Simulation summary

crystal	symmetry	method	cobalt electric field gradient (Vzz) [×10²¹ V/m²]	EFG asymmetry parameter η at the Co site	Co quadrupolar coupling constant CQ (absolute value) [MHz]	position of the highest-frequency peak in the cobalt NQR spectrum [MHz]	palladium electric field gradient (Vzz) [×10²¹ V/m²]	EFG asymmetry parameter η at the Pd site
CoPd2Pt6	P-6m2, no. 187	DFT-r2SCAN	-2.24	0.00	22.7	4.87	-1.87	0.00